Computed values

InGaAlP3 [Cm] / PBEsol+D3(BJ) (remark: doubtful: it includes the strain energy of another functional's geometry) / formation energy -0.33 eV/atom
β-brass (CuZn) [Pm-3m] / optB88-vdW (remark: without LO-TO splitting) / highest zone-center phonon 185 cm-1
EuAl4 [I4/mmm] / r2SCAN+rVV10 / calculated band gap 0.00 eV
CoNi2Pt3Si3 [P3m1, no. 156] / DFT (PBEsol) / density of states within about 0.2 eV of the Fermi level 0.453 states/eV per atom